Calculated properties

CuGa2Si2N5 in P1 by r2SCAN meta-GGA => cell volume per atom 10.3 A^3/atom
BaNi2HfO6 in C2/m by r2SCAN+U => cell volume per atom 13.1 A^3/atom
orthorhombic CrIr2O7 in Cmmm by r2SCAN+rVV10 => cell volume per atom 11.0 A^3/atom
tetragonal BaZn4O5 in I4/mcm by r2SCAN meta-GGA => cell volume per atom 15.4 A^3/atom